Calculated properties

DFT (LDA) gives lautite (CuAsS) [Pnma] an electronic DOS in a window of about ±0.4 eV centered on the Fermi energy of 0.080 states/eV per atom. optB88-vdW predicts that CoCsCl3 [P63/mmc] (remark: doubtful) has an electronic DOS in a window of about ±0.4 eV centered on the Fermi energy of 0.564 states/eV per atom and a spin polarization near the Fermi level of -88.47 %. DFT-PBE gives a neutral Cd vacancy (11-fold site) in gamma-brass Cd8Au5 (26 atoms/cell) (remark: doubtful) an electronic DOS in a window of about ±0.4 eV centered on the Fermi energy of 0.307 states/eV per atom. AM05 predicts that CoAgAl2 [P4/mmm] (under -3% of biaxial strain in the (001) plane (on the ordered crystal's own axes)) has an electronic DOS in a window of about ±0.4 eV centered on the Fermi energy of 0.451 states/eV per atom and a maximum spin magnetic moment on a single atom of 0.000 μB.